ZnZrI6 [R3], neutral H interstitial, 32-atom cell / PBE+D3(BJ) / net spin magnetization integrated over the cell: 1.001 μB / largest atomic spin magnetic moment: 0.227 μB
KNaSe [F-43m], substitutional As on the Se site, on 1 of 8 sublattice sites / PBE / net spin magnetization integrated over the cell: 1 μB / largest atomic spin magnetic moment: 0.887 μB
CdMgO3Zn [P3m1], substitutional Cu on the Zn site (site 1 of 2), with 25% copper / PBEsol (remark: doubtful) / net spin magnetization integrated over the cell: 0.218 μB / largest atomic spin magnetic moment: 0.116 μB
hexagonal La2O3 [P-3m1], Sr substituting for La, 16.7% Sr / PBE (remark: doubtful) / net spin magnetization integrated over the cell: 0.000 μB / largest atomic spin magnetic moment: 0.000 μB
low quartz (silica), substitutional N on the O site, on 1 of 18 sublattice sites / PBEsol / net spin magnetization integrated over the cell: 1 μB / largest atomic spin magnetic moment: 0.535 μB
As5Cs3O9 [P31m], neutral vacant As site (site 2 of 2), simulation box of 34 atoms / vdW-DF-C09 / net spin magnetization integrated over the cell: 1 μB / largest atomic spin magnetic moment: 0.556 μB
chalcopyrite Ga0.5Al0.5P, neutral P-on-Ga antisite, simulation box of 32 atoms / PBE+D3(BJ) (remark: doubtful) / net spin magnetization integrated over the cell: 0.131 μB / largest atomic spin magnetic moment: 0.019 μB
ZnAl2O4 spinel [Fd-3m], neutral Zn-on-Al antisite, 28-atom cell / PBEsol (remark: doubtful: the moment doesn't fit the electron count, so bands are partly filled on this k-mesh) / net spin magnetization integrated over the cell: 0.870 μB / largest atomic spin magnetic moment: 0.118 μB
hexagonal cesium magnesium chloride [P6_3/mmc], neutral vacant Cs site, simulation box of 30 atoms / r²SCAN (remark: doubtful: the moment doesn't fit the electron count, so bands are partly filled on this k-mesh) / net spin magnetization integrated over the cell: 0.750 μB / largest atomic spin magnetic moment: 0.045 μB
natrite (sodium carbonate), substitutional B on the C site, with 25% boron / revTPSS / net spin magnetization integrated over the cell: 1.008 μB / largest atomic spin magnetic moment: 0.252 μB
BeMg2S5Zn2 [R3m], substitutional Cl on the S site (next to 1 Be and 3 Zn), on 1 of 20 sublattice sites / r²SCAN (remark: doubtful) / net spin magnetization integrated over the cell: 0.263 μB / largest atomic spin magnetic moment: 0.015 μB
Mg3Zn5O8 [Amm2], neutral Mg vacancy (site 2 of 2), 32-atom cell / LDA (remark: doubtful: the moment doesn't fit the electron count, so bands are partly filled on this k-mesh) / net spin magnetization integrated over the cell: 1.841 μB / largest atomic spin magnetic moment: 0.326 μB
SnSiO4 [Cmmm], Bi substituting for Sn, under +2% of biaxial strain in the (001) plane ({001} on the underlying tetragonal axes), 1 in 4 / r²SCAN (remark: doubtful) / net spin magnetization integrated over the cell: 0.451 μB / largest atomic spin magnetic moment: 0.080 μB
Al5As3GaP3 [P3m1], substitutional Zn on the Al site (site 3 of 5), on 1 of 20 sublattice sites / WC (remark: doubtful) / net spin magnetization integrated over the cell: 0.319 μB / largest atomic spin magnetic moment: 0.029 μB
ordered Sc0.5Al0.5N [R-3m], neutral vacant Al site, simulation box of 28 atoms / PBEsol (remark: doubtful) / net spin magnetization integrated over the cell: 0.167 μB / largest atomic spin magnetic moment: 0.020 μB
zinc-blende ZnO, neutral vacant Zn site, simulation box of 32 atoms / PBE+D3(BJ) (remark: doubtful: the moment doesn't fit the electron count, so bands are partly filled on this k-mesh) / net spin magnetization integrated over the cell: 1.75 μB / largest atomic spin magnetic moment: 0.244 μB